Li₅As₂ (R3̄m, #166)
functional: r²SCAN
crystal density: 2.74 g/cm³
energy above the convex hull of competing phases: 67 meV per atom
E_coh: 2.67 eV/atom
total DOS at the Fermi energy: 0.42 per eV per atom

Si₂O₃ (R3̄c, #167)
functional: DD-RSH-CAM
calculated smallest vertical gap relative to the band gap Eg, both from DD-RSH-CAM: 0.09 eV

Cs4BaAs2 (P42/mcm)
functional: r²SCAN+rVV10
maximum eigenvalue of the hole effective-mass tensor: 1.95 mₑ
vertical energy spacing from the valence band edge to the next band below: 0.15 eV
closest approach in energy of the next band to the lowest conduction band in the vicinity of the CBM: 0.48 eV
smallest separation ΔE_min to the next band for near-edge hole states: 0.09 eV

Hg₃GeF₆ (R3̄, #148)
functional: optB86b-vdW
crystal density: 7.65 g/cm³
energy above the convex hull of competing phases: -20 meV per atom